Computed values

* β-gallia in #12, N<sub>O</sub>-Ga<sub>i</sub> complex, charge +1, spin 1/2, on the O site with 3 Ga at a mean 1.87 Å, about Cs symmetry, nucleus: O with 4 Ga at 1.89 to 2.18 Å, 3.06 Å from the atom with the most spin: DFT-HSE06 (remark: this charge is never the stable one) principal component of A(¹⁷O) with the smallest absolute value -59.3 MHz, intermediate-magnitude principal value of the ¹⁷O hyperfine tensor -59.3 MHz, largest-magnitude principal value of the ¹⁷O hyperfine tensor -85.8 MHz, core-polarization contribution to the ¹⁷O isotropic hyperfine coupling constant 6.20 MHz